Task: estimate the r²SCAN result for B27 titanium monosilicide.
Answer: maximum first-shell bond length around silicon 2.753 Å

Task: estimate the r²SCAN result for CoAlSi (space group P21/m, no. 11) (at 6 GPa).
Answer: maximum first-shell bond length around silicon 2.799 Å and volume change -3.606 %

Q: What does r²SCAN give for GeSi3 (space group Pmma)?
A: The maximum first-shell bond length around silicon is 2.390 Å.

Q: What does r²SCAN give for Sn3Si2 (space group Imm2) (+0.5% uniaxial strain along [010])?
A: The maximum first-shell bond length around silicon is 2.631 Å and the average lateral strain is -0.114 %.

Task: estimate the r²SCAN result for Si3Se4 (space group Pbam) (+0.8% uniaxial strain along [010]).
Answer: maximum first-shell bond length around silicon 3.031 Å and average lateral strain -0.006 %

Q: What does r2SCAN+D3(BJ) give for SiTe2 (space group Ibam) (-1.5% biaxial strain in the (001) plane)?
A: The maximum first-shell bond length around silicon is 2.521 Å and the strain perpendicular to the (001) plane is 0.094 %.